DFT-r2SCAN gives the barium cadmium bismuth arsenide Ba2CdBiAs [Cmc2_1] (remark: doubtful: the gap is so narrow that the bands may be inverted) an electron effective mass m* of 0.10 m0.

DFT-PBEsol gives GaAlN2 [P3m1] an electron effective mass m* of 0.23 m0.

PBEsol+D3(BJ) gives ZnSiN2 [R-3m] (+2.4% uniaxial strain along [0001]) an electron effective mass m* of 0.44 m0.

TASK predicts that the barium gallium oxide Ba3Ga2O6 [I4/mmm] has an electron effective mass m* of 0.43 m0.

vdW-DF3-opt2 predicts that NaGaGeSe4 [I-4] has an electron effective mass m* of 0.30 m0.

vdW-DF-cx predicts that Be2ZnCdTe4 [Pm] has an electron effective mass m* of 0.38 m0.

LAK gives Cd2HgSTe2 [Imm2] an electron effective mass m* of 0.07 m0.

r2SCAN+rVV10 predicts that Au2Bi2O2SSe [P4mm] has an electron effective mass m* of 0.26 m0.

DFT-HSE06 gives PbGe2SeTe2 [P3m1] an electron effective mass m* of 0.20 m0.

HISS predicts that Sn2Ge2Te7Se [P1] (remark: doubtful: it relaxed to a cell whose proportions differ from the given one's by over 8%) has an electron effective mass m* of 0.17 m0.

DFT-PBEsol gives Na3Br2Cl [Cmcm] an electron effective mass m* of 0.33 m0.

DFT-PBEsol gives Rb2HfCl6 [P-3m1] (remark: doubtful) an electron effective mass m* of 1.76 m0.

DFT-PBEsol predicts that Ga2Al5P4As3 [R3m] has an electron effective mass m* of 0.34 m0.

r2SCAN+D3(BJ) predicts that Ga2TeS4 [C2/m] has an electron effective mass m* of 0.40 m0.

DFT-PBEsol gives the beryllium zinc cadmium telluride BeZn2CdTe4 [P-42m] an electron effective mass m* of 0.13 m0.

AK13 predicts that SnPb3S2Se2 [Cm] (remark: doubtful) has an electron effective mass m* of 0.28 m0.

rVV10 gives ordered GaTe0.5S0.5 [C2/m] (remark: doubtful: the gap is so narrow that the bands may be inverted) an electron effective mass m* of 0.09 m0.

DFT-r2SCAN predicts that Au2GeSSe2 [Cmc2_1] has an electron effective mass m* of 0.59 m0.

DFT-r2SCAN gives YLuNb2O8 [Cm] an electron effective mass m* of 1.22 m0.

DFT (LDA) gives the sodium copper carbide NaCuC2 [P4/mmm] an electron effective mass m* of 0.34 m0.

TM gives the Mg-Tl-Bi compound MgTlBi [F-43m] an electron effective mass m* of 0.16 m0.

r2SCAN+rVV10 gives GeGaSbSe [P3m1] an electron effective mass m* of 0.18 m0.

vdW-DF2 predicts that the calcium tin nitride CaSn2N2 [R-3m] has an electron effective mass m* of 0.19 m0.

DFT (LDA) gives CdZn4S5 [R3m] an electron effective mass m* of 0.15 m0.

DFT-PBEsol predicts that Pb4Sn2SeTe5 [P3m1] (remark: doubtful: the gap is so narrow that the bands may be inverted) has an electron effective mass m* of 0.11 m0.

EV93 predicts that magnesium metaphosphate [P-31m] has an electron effective mass m* of 0.49 m0.

optB86b-vdW predicts that InB4PAs4 [I-4] has an electron effective mass m* of 0.34 m0.

rVV10 predicts that In6Te3Se2S [P1] has an electron effective mass m* of 0.16 m0.

DFT-r2SCAN gives BaSrPF [P4/nmm] an electron effective mass m* of 0.69 m0.

DFT (LDA) predicts that magnesium silicon arsenide [Pna2_1] has an electron effective mass m* of 0.37 m0.

TM gives the silver zinc indium selenide AgZn2InSe4 [I-42m] an electron effective mass m* of 0.08 m0.

PBEsol+D3(BJ) predicts that Na6OS2 [P-3m1] has an electron effective mass m* of 0.25 m0.